## titanium ditelluride [#227]
DFT-HSE06 results
remark: doubtful: it includes the strain energy of another functional's geometry
energy of formation: -0.80 eV/atom
experiment: TiTe2 (P-3m1): formation enthalpy = -50.9 kcal/mol

## intermetallic Zr₂Cu₃In₂ [#166]
DFT-PBEsol results
energy of formation: -0.09 eV/atom

## Al1 In1 Li2 S2 Se2 [#5]
PBEsol+D3(BJ) results
remark: doubtful: it includes the strain energy of another functional's geometry
energy of formation: -1.04 eV/atom

## NaBeP [P4/nmm]
PET-OMat-S+D3(BJ) (machine-learned potential) results
energy of formation: -0.48 eV/atom

## Eu4 S1 Se2 Te1 [#65]
DFT-r2SCAN results
energy of formation: -2.28 eV/atom

## intermetallic LiZrIn₆ [#123]
DFT-HSE06 results
remark: doubtful: it includes the strain energy of another functional's geometry
energy of formation: -0.23 eV/atom

## Cs2Al2As2S [C2/m]
RPA@r2SCAN results
energy of formation: -1.01 eV/atom

## Zr4PtCu [I422]
r2SCAN-L results
energy of formation: -0.44 eV/atom

## AsSCl [P3m1]
RPA@r2SCAN results
remark: doubtful: it includes the strain energy of another functional's geometry
energy of formation: -0.37 eV/atom

## TaRe [Pm-3m]
DFT-r2SCAN results
energy of formation: -0.51 eV/atom

## Al3 In1 P1 Sb3 [#160]
DFT-HSE06 results
energy of formation: -0.31 eV/atom

## Al2 As1 Ga2 Sb3 [#160]
DFT-HSE06 results
energy of formation: -0.30 eV/atom

## In1 Mg1 N1 O1 [#26]
DFT-PBEsol results
energy of formation: -1.15 eV/atom

## BaSr₃Ga₄Si₄ (barium strontium gallium silicide) [#187]
DFT (LDA) results
remark: doubtful: it includes the strain energy of another functional's geometry
energy of formation: -0.56 eV/atom

## NaCu₄P₃ (sodium copper phosphide) [#166]
DFT-HSE06 results
energy of formation: -0.06 eV/atom

## As3 Sc6 Se1 Te2 [#12]
DFT-PBEsol results
energy of formation: -1.43 eV/atom

## intermetallic BaAu [#194]
DFT-PBEsol results
energy of formation: -0.60 eV/atom

## Br1 H1 I1 Y1 [#186]
SCAN+rVV10 results
energy of formation: -1.72 eV/atom

## Ba₂YZrO₆ (barium yttrium zirconium oxide) [#12]
DFT-HSE06 results
energy of formation: -3.03 eV/atom

## Li2PbGeSe3S [Cm]
DFT-r2SCAN results
energy of formation: -0.88 eV/atom

## TaZnAl [P4/nmm]
DFT-r2SCAN results
energy of formation: -0.10 eV/atom

## Sr₂IrAgC (strontium iridium silver carbide) [#123]
MACE-MPA-0 (machine-learned potential) results
energy of formation: -0.26 eV/atom

## Na2 S1 Se3 Sn1 Zr1 [#6]
AM05 results
energy of formation: -1.07 eV/atom

## As1 Mo1 P1 [#36]
LAK results
remark: doubtful: it includes the strain energy of another functional's geometry
energy of formation: -0.32 eV/atom